DFT results

1. Ca2La3Sn3 [P63/mcm]: r2SCAN shear modulus 30.8 GPa, Young's modulus 75.1 GPa, Poisson ratio 0.22, density 5.28 g/cm³, hydrostatic bulk modulus 44.1 GPa, universal anisotropy index 0.18
2. InZrRu2 [Fm-3m, no. 225]: r2SCAN mean Bader charge (Ru) -0.97 e, mean Bader charge (Zr) 1.59 e, mean Bader charge (In) 0.36 e
3. NpI4O12 [P4_2/n, no. 86]: r2SCAN+rVV10 electrons per atom (filled shells, Np 6d) 1.3, band centre from the valence band top (filled shells, Np 6d) -4.81 eV, electrons per atom (filled shells, Np 5f) 3.7, band centre from the valence band top (filled shells, Np 5f) -0.60 eV, electrons per atom (filled shells, I 5p) 2.2, band centre from the valence band top (filled shells, I 5p) -5.99 eV
4. Tl4Ni7P6O24 [Cm, no. 8]: r2SCAN+U electron mass (at 2° from a) 2.3 m_e, electron mass (at 2° from the normal to the ab plane) 10 m_e